First-principles data

| Crystal | Case | Theory | Remark | Result |
|---|---|---|---|---|
| gaseous RuO2H2 | name: dihydridodioxoruthenium | ωB97X-D3(BJ) | - | distance from central Ru to ligand O 1.645 Å; distance from central Ru to ligand H 1.570 Å; θ(H–Ru–H) 81 °; bond angle ∠(H–Ru–O) 106 °; θ(O–Ru–O) 138 ° |
| the gas-phase protolysis RuCl4 + CH3OH → Ru(CH3O)Cl3 + HCl | - | ωB97X-D3(BJ) | a ground state's spin is unsure | Ru–O internuclear separation for the new bond in the first-listed product 1.80 Å; Mayer bond order between the newly bonded Ru and O atoms in the first product 1.03; Ru Hirshfeld charge (first product) 0.57 e |
| gaseous Ru(O)H2⁺ | quartet, rearranged, cation of: dihydridooxoruthenium | ωB97X-D3(BJ) | - | d(Ru–O) 1.780 Å; shortest d(Ru–H) 1.554 Å |
| the reactant complex of the gas-phase abstraction Ru(CH2CHCHCH2)(PhEt) + OH → Ru(cyclo[C(CHCH3)CHCHCHCHCH])(CH2CHCHCH2) + H2O | doublet; PhEt: ethylbenzene | ωB97X-V | - | length of the extra ruthenium-oxygen bond connecting the two reaction partners 1.94 Å; Ru-O Mayer bond order (extra bond between the reactants) 0.79; sum of Hirshfeld atomic charges Σq over the fragment from reactant 1 0.29 e; net spin population on the first reactant fragment 0.98 |
| gaseous RuO2I2 | name: diiododioxoruthenium | ωB97X-D3(BJ) | - | distance from central Ru to ligand O 1.642 Å; distance from central Ru to ligand I 2.529 Å; θ(I–Ru–I) 90 °; bond angle ∠(I–Ru–O) 107 °; θ(O–Ru–O) 132 ° |